Simulation summary

monoclinic HfO2 [P21/c], Ag on Hf's site by HSE06 → Ag–O nearest-neighbour bond length for charge -2 2.05 Å, displacement of Ag from the lattice site in charge state -2 0.48 Å, Ag–O nearest-neighbour bond length for charge -3 2.24 Å, displacement of Ag from the lattice site in charge state -3 0.09 Å
PbZrO3 [Pbam, orthorhombic], Ag atom occupying a Pb lattice site, at the 4h position with 8 O nearest neighbours, average bond length 2.73 Å by DD-RSH-CAM (remark: this charge state isn't settled) → Ag–O nearest-neighbour bond length for charge +1 1.96 Å, displacement of Ag from the lattice site in charge state +1 1.31 Å, Ag–O nearest-neighbour bond length for charge -1 2.50 Å, displacement of Ag from the lattice site in charge state -1 0.09 Å, Ag–O nearest-neighbour bond length for charge -3 2.92 Å, displacement of Ag from the lattice site in charge state -3 0.70 Å
sapphire (Al2O3), Ag atom occupying an Al lattice site by r2SCAN → Ag–O nearest-neighbour bond length for charge -2 2.07 Å, displacement of Ag from the lattice site in charge state -2 0.52 Å
A-type La2O3, Ag atom occupying a La lattice site by HSE06 → Ag–O nearest-neighbour bond length for charge -4 2.86 Å, displacement of Ag from the lattice site in charge state -4 0.57 Å